Calculated properties

formula  symmetry  system  theory  result
Co3W3Ge2Si  #189  -  DFT-LDA  electronic DOS in a window of about ±0.2 eV centered on the Fermi energy 1.350 states/eV per atom; electron spin polarization in an energy window around E_F -3.85 %; largest local spin magnetic moment μ_spin 0.073 μB
BaSrTi2O6  I4mm  +1.5% uniaxial strain along [100]  DFT (PBEsol)  average volume per atom 12 Å3/atom
GeSiO4  #20  -  DFT (PBE)  average volume per atom 15 Å3/atom
V2MgCa2O7  #36  -  PBE+U  magnetization M 0.0 μ_B/atom